First-principles data

Sn2AlLiO6 (space group R3) by rigid-ion Morse (force field) → minimum optical phonon frequency ω_min at the Γ point (imaginary modes negative) 164.4 1/cm